Computed values

FePI (space group Pmn21), neutral P vacancy, 24-atom cell, from the pure elements
functional: SevenNet-0 (machine-learned potential)
defect formation energy: 1.9 eV

FeB-type hafnium monosilicide, V_Si^0, supercell of 32 atoms, under hafnium-rich conditions
functional: SevenNet-l3i5 (machine-learned potential)
defect formation energy: 0.3 eV

RbKSn2O3 (space group R-3m, rhombohedral), V_Rb^0, biaxially strained by +1% in the (0001) plane (ordered-cell indices), supercell of 28 atoms, chemical potentials of the pure elements
functional: DFT (PBEsol)
defect formation energy: 2.6 eV

W2Mo2Se7Te (space group Pm, monoclinic), V_Se^0 (site 6 of 7), supercell size: 24 atoms, reference: pure elements
functional: DFT (PBE)
remark: doubtful: it includes the strain energy of another functional's geometry
defect formation energy: 2.7 eV